First-principles data

Within rev-vdW-DF2, an ordered monolayer of the thiol C6H5F9S (R-SH → RS* + H*, R = 1H,1H,2H,2H-perfluorohexyl, H* on a surface anion) on bare AlN(10-10) surface (3.24 molecules per nm², 1 per cell) (remark: not checked against measurements) is found to have a per-molecule reaction energy ΔEr (from the uncoated surface and gaseous reactant, ΔEr < 0 favorable) of -3.50 eV and an area-normalized reaction energy with respect to the uncoated substrate and the vapor (negative values favorable) of -11.3 eV/nm².

An ordered monolayer of the amine C6H7N (R-NH2 → RNH2*, R = phenyl) on bare Rh(111) surface (4.02 molecules per nm², 2 per cell) was studied in optB88-vdW on rev-vdW-DF2 geometries (remark: not checked against measurements), where its per-molecule reaction energy ΔEr (from the uncoated surface and gaseous reactant, ΔEr < 0 favorable) equals -1.30 eV.

An ordered monolayer of the amine C8H19N (R-NH2 → RNH2*, R = octyl) on bare Ta(110) surface (4.35 molecules per nm², 1 per cell) was studied in rev-vdW-DF2 (remark: not checked against measurements), where its per-molecule reaction energy ΔEr (from the uncoated surface and gaseous reactant, ΔEr < 0 favorable) equals -1.57 eV, its area-normalized reaction energy with respect to the uncoated substrate and the vapor (negative values favorable) equals -6.8 eV/nm² and its WF of the uncoated surface equals 5.03 eV.

Within BEEF-vdW on rev-vdW-DF2 geometries, an ordered monolayer of the alcohol C10H5F17O (R-OH → RO* + H*, R = 1H,1H,2H,2H-perfluorodecyl, H* on a surface anion) on pristine (1-102) face of the α polymorph of Al2O3 (2.74 molecules per nm², 2 per cell) (remark: not checked against measurements) is found to have a per-molecule reaction energy ΔEr (from the uncoated surface and gaseous reactant, ΔEr < 0 favorable) of -2.22 eV.

Within BEEF-vdW on rev-vdW-DF2 geometries, an ordered monolayer of the thiol C7H8S (R-SH → RS* + ½ H2, R = benzyl) on bare Ag(111) surface (4.63 molecules per nm², 2 per cell) (remark: not checked against measurements; without the metal adatoms that real thiolates bind) is found to have a per-molecule reaction energy ΔEr (from the uncoated surface and gaseous reactant, ΔEr < 0 favorable) of -0.69 eV.

An ordered monolayer of the phosphonic acid C6H2F5O3P (R-PO(OH)2 → RPO3H* + ½ H2, R = pentafluorophenyl) on bare NiAl(110) surface (2.89 molecules per nm², 1 per cell) was studied in r2SCAN+rVV10 on rev-vdW-DF2 geometries (remark: not checked against measurements), where its per-molecule reaction energy ΔEr (from the uncoated surface and gaseous reactant, ΔEr < 0 favorable) equals -2.57 eV and its WF of the uncoated surface equals 4.88 eV.

Within r2SCAN+rVV10 on rev-vdW-DF2 geometries, an ordered monolayer of the amine C6H7N (R-NH2 → RNH2*, R = phenyl) on bare tetragonal SrTiO3(001), TiO2-ended (3.3 molecules per nm², 1 per cell) (remark: not checked against measurements) is found to have a per-molecule reaction energy ΔEr (from the uncoated surface and gaseous reactant, ΔEr < 0 favorable) of -1.50 eV.